| formula | space group | case | method | remark | result |
|---|---|---|---|---|---|
| lithium cuprate | Immm, no. 71 | (010) face, 3.7 Å thick film | PBE | doubtful | largest spin moment on one atom 0.559 μB |
| InGaSe2 | P63mc | Hg substituting for Ga, under -1.5% of biaxial strain in the (0001) plane, 1 in 8 | PBE+D3(BJ) | doubtful: the moment doesn't fit the electron count, so bands are partly filled on this k-mesh | theoretical widest gap near the Fermi level 0.590 eV; theoretical gap between filled and empty levels 0.000 eV |
| ordered Sb2Se0.5Te2.5 | Cm, no. 8 | - | GLLB-SC | - | hole mass (harmonic mean over directions) 0.241 m_e |
| Heusler VNi2Sn | Fm-3m, no. 225 | - | SCAN | - | density of states within about 0.4 eV of the Fermi level 0.996 states/eV per atom; spin polarisation near the Fermi level 32.30 %; largest spin moment on one atom 1.808 μB |